Computed values

α-cristobalite SiO2(101) with 4.9 Si-H per nm², etch step (*O)3SiH + HF(g) + HF(g) → (*O)2SiHF + *OH + HF(g) (HF breaking the Si-O back bond, with a second HF as the proton's relay), computational cell spanning 1.63 nm² in the surface plane by r2SCAN+rVV10 → equilibrium length of the product's new Si-F bond 1.59 angstrom, equilibrium length of the product's new O-H bond 0.96 angstrom
Si(111) covered by 1 ML H (one per top Si atom), etch step (*Si)2SiF2 + HF(g) + HF(g) → (*Si)SiF3 + *SiH + HF(g) (HF breaking the Si-Si back bond, with a second HF as the proton's relay; once the site has reacted with 1 HF), simulation cell with a 1.15 nm² cross-section parallel to the surface by r2SCAN+rVV10 → d_Si-F (new bond, product) 1.59 angstrom, d_Si-H (new bond, product) 1.48 angstrom